Simulation summary

formula  space group  system  functional  result
CaTl3  No. 221  -  Eliashberg theory (on r²SCAN's linear response, with PBEsol's spin-orbit correction)  electronic heat capacity coefficient calculated with r2SCAN, after any correction for spin-orbit interaction 5.17 mJ/(mol K²); anisotropic Eliashberg Tc with the r2SCAN functional (incl. SOC correction, if any) 0.9 K; electron-phonon coupling strength from r²SCAN with any correction for spin-orbit interaction 0.60; r2SCAN superconducting transition temperature from isotropic Eliashberg theory including any spin-orbit correction 0.9 K; clean-limit λL (r2SCAN, SOC-corrected where applicable) 44 nm; clean-limit coherence length (r2SCAN, with any SOC correction) 975 nm
Zr2Nb2C3  R-3m  spin-orbit: if heavy  r²SCAN with the coupling to phonons  electronic heat capacity coefficient calculated with r2SCAN, after any correction for spin-orbit interaction 5.27 mJ/(mol K²)
Zr6CoBi2  No. 189  -  Eliashberg theory (on r²SCAN's linear response, with PBEsol's spin-orbit correction)  electronic heat capacity coefficient calculated with r2SCAN, after any correction for spin-orbit interaction 20.97 mJ/(mol K²); anisotropic Eliashberg Tc with the r2SCAN functional (incl. SOC correction, if any) 1.4 K; EPC constant λ 0.53; superconducting critical temperature Tc from the isotropic Eliashberg equations 1.2 K; clean-limit λL (r2SCAN, SOC-corrected where applicable) 79 nm; ξ_clean 253.4 nm
Ti3GeO  Cmcm  -  r²SCAN with the coupling to phonons  electronic heat capacity coefficient calculated with r2SCAN, after any correction for spin-orbit interaction 8.12 mJ/(mol K²)
Zr3TiN4  No. 166  -  r²SCAN with the coupling to phonons  electronic heat capacity coefficient calculated with r2SCAN, after any correction for spin-orbit interaction 11.92 mJ/(mol K²)
Heusler ScPd2In  No. 225  -  r²SCAN with the coupling to phonons  electronic heat capacity coefficient calculated with r2SCAN, after any correction for spin-orbit interaction 6.51 mJ/(mol K²)
Zr6PtBi2  No. 189  -  Eliashberg theory (on r²SCAN's linear response, with PBEsol's spin-orbit correction)  electronic heat capacity coefficient calculated with r2SCAN, after any correction for spin-orbit interaction 19.05 mJ/(mol K²); anisotropic Eliashberg Tc with the r2SCAN functional (incl. SOC correction, if any) 0.3 K; EPC constant λ 0.40; superconducting critical temperature Tc from the isotropic Eliashberg equations 0.3 K; clean-limit λL (r2SCAN, SOC-corrected where applicable) 75 nm; ξ_clean 1410.1 nm
HfTiC2  No. 166  -  Eliashberg theory (on r²SCAN's linear response, with PBEsol's spin-orbit correction)  electronic heat capacity coefficient calculated with r2SCAN, after any correction for spin-orbit interaction 1.34 mJ/(mol K²); anisotropic Eliashberg Tc with the r2SCAN functional (incl. SOC correction, if any) 0.0 K; EPC constant λ 0.21; r2SCAN superconducting transition temperature from isotropic Eliashberg theory including any spin-orbit correction 0.0 K; λ × mean-squared phonon energy from r2SCAN (SOC correction included, if any) 582 meV²; ωln 42.6 meV